At the PBEsol level, AgPdSn₂ [P-3m1] shows an elastic constant C13 of 70.33 GPa, an elastic constant C33 of 149.1 GPa, an elastic constant C44 of 47.98 GPa, a Drude plasma energy (mean over directions) of 6.891 eV, a Drude plasma energy (in the basal plane) of 7.381 eV and a Drude plasma energy (along c) of 5.787 eV.
At the PBEsol level, calcium carbodiimide [R-3m] shows an elastic constant C13 of 56.70 GPa, an elastic constant C33 of 214.2 GPa, an elastic constant C44 of 6.86 GPa and a Poisson's ratio (Hill average) of 0.378.
According to PBEsol, ordered Ga₀.₅Al₀.₅N [R3m] (under biaxial strain of -1.6% in the (0001) plane) has an elastic constant C13 of 97.97 GPa, an elastic constant C33 of 444.1 GPa, an elastic constant C44 of 91.40 GPa, an energy relative to the unstrained cell of 8.735 meV/atom, a mean in-plane stress, positive in tension of -7.869 GPa and a Poisson's ratio (Hill average) of 0.280.
According to rev-vdW-DF2, AlBNAs [R3m] has an elastic constant C13 of 46.62 GPa, an elastic constant C33 of 345.0 GPa, an elastic constant C44 of 71.66 GPa, a Poisson's ratio (Hill average) of 0.215, a longitudinal speed of sound in a polycrystal of 8.260 km/s and a transverse speed of sound in a polycrystal of 4.974 km/s.
According to PBEsol, TiRu₂Cu [P4/mmm] has an elastic constant C13 of 225.6 GPa, an elastic constant C33 of 266.6 GPa, an elastic constant C44 of 155.8 GPa, a Drude plasma energy (mean over directions) of 5.139 eV, a Drude plasma energy (in the basal plane) of 5.112 eV and a Drude plasma energy (along c) of 5.193 eV.
According to PBEsol, HfGeN₂ [R3m] has an elastic constant C13 of 146.3 GPa, an elastic constant C33 of 221.9 GPa, an elastic constant C44 of 87.84 GPa, a Poisson's ratio (Hill average) of 0.367, a longitudinal speed of sound in a polycrystal of 5.069 km/s and a transverse speed of sound in a polycrystal of 2.320 km/s.
According to PBEsol, TiTaSi₂ [R-3m] has an elastic constant C13 of 131.6 GPa, an elastic constant C33 of 168.0 GPa, an elastic constant C44 of 105.6 GPa, a Drude plasma energy (mean over directions) of 4.444 eV, a Drude plasma energy (in the basal plane) of 4.620 eV and a Drude plasma energy (along c) of 4.071 eV.
At the LDA level, K₄CdSb₂ [R-3m] shows an elastic constant C13 of 6.89 GPa, an elastic constant C33 of 35.11 GPa, an elastic constant C44 of 3.25 GPa, a Poisson's ratio (Hill average) of 0.308, a longitudinal speed of sound in a polycrystal of 2.800 km/s and a transverse speed of sound in a polycrystal of 1.475 km/s.
According to PBEsol, In₂ScN₃ [P-3m1] has an elastic constant C13 of 100.1 GPa, an elastic constant C33 of 354.4 GPa, an elastic constant C44 of 92.13 GPa, a Poisson's ratio (Hill average) of 0.257, a longitudinal speed of sound in a polycrystal of 6.817 km/s and a transverse speed of sound in a polycrystal of 3.897 km/s.
At the PBEsol level, TiMo2 [I4/mmm] shows an elastic constant C13 of 128.5 GPa, an elastic constant C33 of 344.8 GPa, an elastic constant C44 of 73.77 GPa, a Drude plasma energy (mean over directions) of 6.359 eV, a Drude plasma energy (in the basal plane) of 7.079 eV and a Drude plasma energy (along c) of 4.595 eV.
According to PBEsol, TiCuCoAl [P4mm] has an elastic constant C13 of 136.5 GPa, an elastic constant C33 of 217.1 GPa, an elastic constant C44 of 102.1 GPa, a Drude plasma energy (mean over directions) of 4.178 eV, a Drude plasma energy (in the basal plane) of 4.421 eV and a Drude plasma energy (along c) of 3.642 eV.
According to PBEsol, Sc2InN3 [P-3m1] has an elastic constant C13 of 101.7 GPa, an elastic constant C33 of 385.6 GPa, an elastic constant C44 of 101.6 GPa, a Poisson's ratio (Hill average) of 0.245, a longitudinal speed of sound in a polycrystal of 7.911 km/s and a transverse speed of sound in a polycrystal of 4.600 km/s.
At the PBEsol level, LiISe₃ [P6₃] shows an elastic constant C13 of -1.01 GPa, an elastic constant C33 of 23.22 GPa, an elastic constant C44 of 1.18 GPa and a Poisson's ratio (Hill average) of 0.295.
At the PBEsol level, HfSnS₄ [I-4] shows an elastic constant C13 of 14.05 GPa, an elastic constant C33 of 29.42 GPa, an elastic constant C44 of 10.84 GPa, a Poisson's ratio (Hill average) of 0.248, a longitudinal speed of sound in a polycrystal of 2.181 km/s and a transverse speed of sound in a polycrystal of 1.262 km/s.
At the PBEsol level, SrGaGeH [P3m1] shows an elastic constant C13 of 22.71 GPa, an elastic constant C33 of 65.37 GPa, an elastic constant C44 of 42.46 GPa, a Poisson's ratio (Hill average) of 0.179, a longitudinal speed of sound in a polycrystal of 4.595 km/s and a transverse speed of sound in a polycrystal of 2.873 km/s.
According to PBEsol, GaB₂N₂P [I-4m2] (under biaxial strain of +1.2% in the (001) plane) has an elastic constant C13 of 128.6 GPa, an elastic constant C33 of 388.9 GPa, an elastic constant C44 of 188.1 GPa, an energy relative to the unstrained cell of 3.269 meV/atom, a mean in-plane stress, positive in tension of 4.575 GPa and a Poisson's ratio (Hill average) of 0.187.